Simulation summary

DFT-LDA run on cubic nickel digermanide (NiGe2) (Fm-3m) finished: lowest optical phonon at the zone centre (negative if imaginary) = 185.2 cm⁻¹
optB86b-vdW run on rhombohedral Sb2S2Te (R-3m) finished: lowest optical phonon at the zone centre (negative if imaginary) = 52.25 cm⁻¹
PET-OMat-S (machine-learned potential) run on trigonal Au2ZrP2 (P-3m1) finished: lowest optical phonon at the zone centre (negative if imaginary) = 51.28 cm⁻¹
PET-OMat-S+D3(BJ) (machine-learned potential) run on rhombohedral ZrSHCl (R3m) finished: lowest optical phonon at the zone centre (negative if imaginary) = 186.4 cm⁻¹
r2SCAN meta-GGA run on cubic indium phosphide (F-43m), -1.5% equibiaxial strain in (110) finished: lowest optical phonon at the zone centre (negative if imaginary) = 300.9 cm⁻¹, mean lattice thermal conductivity at 300 K = 74.01 W/(m K), mean lattice thermal conductivity at 300 K with a single isotope of each element = 74.82 W/(m K); vs measured: unstrained InP (zincblende, F-43m): thermal conductivity = 0.7 W/(cm K), or 70 W/(m K) (300 K)
r2SCAN meta-GGA run on orthorhombic BeHg2ZnTe4 (Pmm2) finished: lowest optical phonon at the zone centre (negative if imaginary) = 25.49 cm⁻¹
r2SCAN meta-GGA run on trigonal lithium indium telluride (LiInTe2) (P-3m1), pressure: 4 GPa finished: lowest optical phonon at the zone centre (negative if imaginary) = 96.98 cm⁻¹
HSE06 hybrid DFT run on tetragonal FeCoNi2 (P4/mmm), -1% equibiaxial strain in (001) finished: lowest optical phonon at the zone centre (negative if imaginary) = 198.8 cm⁻¹
GGA-PBEsol run on wurtzite indium antimonide (P6_3mc), uniaxially strained by -0.75% along [0001] finished: lowest optical phonon at the zone centre (negative if imaginary) = 27.00 cm⁻¹
HSE06 hybrid DFT run on Sc3Zr (Pm-3m) finished: lowest optical phonon at the zone centre (negative if imaginary) = 113.3 cm⁻¹
HSE06 hybrid DFT run on monoclinic Zr2RhGe (P2_1/m) finished: lowest optical phonon at the zone centre (negative if imaginary) = 86.47 cm⁻¹
HSE06 hybrid DFT run on CdZnSeTe (I212121), at 8 GPa finished: lowest optical phonon at the zone centre (negative if imaginary) = 28.09 cm⁻¹